Simulation summary

- BaZrIr in P4/nmm, (100) surface, 9.3 Å film: r2SCAN+SOC surface energy 1.02 J/m²
- CdZn3S4 in R3m, (11-20) surface, 3.9 Å film: DFT-HSE06 surface energy 0.31 J/m²
- Cd3HgS3Se in Cm, (010) surface, 4.2 Å film: DFT-r2SCAN surface energy 0.30 J/m²
- Ta3Mo(100) slab in Pmma, 4.6 Å film: EAM (force field) surface energy 2.05 J/m²
- L12 AgCu3(111) slab, 4.3 Å film: EAM (force field) surface energy 1.26 J/m²
- Pt3Ni2Au(110) slab in P4/mmm, 7.7 Å film: MACE-MPA-0 (machine-learned potential) surface energy 1.73 J/m²
- InAl2B2As5(11-20) slab in R3m, 5.7 Å film: DFT-PBEsol surface energy 0.40 J/m²
- YAu2Ga2(100) slab in P4/nmm, 10.6 Å film: DFT-HSE06 (remark: doubtful: it includes the strain energy of another functional's geometry) surface energy 1.12 J/m²
- Au3SnBi3 in R-3, (10-11) surface, 13.6 Å film: MS-B86bl (remark: doubtful: it includes the strain energy of another functional's geometry) surface energy 0.27 J/m²
- Cu2In2Sb(010) slab in C2/m, 11.5 Å film: DFT (LDA) (remark: doubtful: it includes the strain energy of another functional's geometry) surface energy 0.80 J/m²
- ordered Sc0.5Ga0.5N(010) slab in Cm, 5.1 Å film: DFT-PBEsol surface energy 1.54 J/m²
- MnRhNiGa(110) slab in F-43m, 4.2 Å film: HSE03 (remark: doubtful: it includes the strain energy of another functional's geometry) surface energy 1.62 J/m²
- ScFe6Ge6(10-11) slab in P6/mmm, 7.5 Å film: DFT-r2SCAN (remark: not the ground state) surface energy 1.43 J/m²
- Cs3H2F(100) slab in I4/mmm, 6.5 Å film: DFT-PBEsol surface energy 0.25 J/m²
- Sc4RhInGa2(10-10) slab in R-3m, 4.1 Å film: PET-OMat-S (machine-learned potential) surface energy 1.20 J/m²
- KICl2(11-20) slab in P63/mmc, 5.0 Å film: DFT-r2SCAN surface energy 0.09 J/m²
- Ni3Sn2Sb in Cmcm, (110) surface, 5.9 Å film: DFT-HSE06 (remark: doubtful: it includes the strain energy of another functional's geometry) surface energy 1.23 J/m²
- Sr2ZrSnO6 in P21/c, (010) surface, 5.8 Å film: r2SCAN+D3(BJ)-ATM surface energy 1.40 J/m²
- CdHg2SSe2(100) slab in Cmc21, 6.4 Å film: vdW-DF2 (remark: doubtful: it includes the strain energy of another functional's geometry) surface energy 0.20 J/m²
- Ni3Sn(100) slab in I4/mmm, 5.6 Å film: DFT-r2SCAN surface energy 1.84 J/m²
- Sr2MgS3(10-10) slab in P-3m1, 3.5 Å film: r2SCAN+D3(BJ) surface energy 1.12 J/m²
- Mg2ScPd2(0001) slab in P-3m1, 11.0 Å film: DFT-HSE06 (remark: doubtful: it includes the strain energy of another functional's geometry) surface energy 0.77 J/m²
- Hf3Se4(010) slab in C2/m, 8.9 Å film: DFT-PBEsol surface energy 0.92 J/m²
- HfPd2Cu(100) slab in I4/mmm, 3.9 Å film: DFT-PBEsol surface energy 2.18 J/m²